interstitial O near the a-HfO2/a-In3GaZn2O8 interface, 5.8 Å into the amorphous In3GaZn2O8 from interface 2, bonded to 1 O at charge +2, bonded to 1 Ga + 2 In + 1 Zn at charge -2 by r2SCAN (remark: one site in one model; a metastable level in HSE06; the glass itself may hold the carrier; includes a wider rearrangement of the stack; the defect moves or rebonds away from this site; not converged with the cell's size; the same calculation in HSE06 missed its lab check) => transition level above valence band of amorphous In3GaZn2O8 (+2/+1) 0.01 eV
interstitial H near the a-Al2O3/a-In3GaZn2O8 interface, 3.2 Å into the amorphous Al2O3 from interface 1, bonded to 1 O at charge +1, bonded to 2 Al + 1 Zn at charge -1 by r2SCAN (remark: one site in one model; one charge is only metastable; its depth differs with its charge; the same calculation in HSE06 missed its lab check) => transition level above valence band of amorphous In3GaZn2O8 (+1/-1) 2.97 eV, transition level above valence band of amorphous In3GaZn2O8 (0/-1) 1.53 eV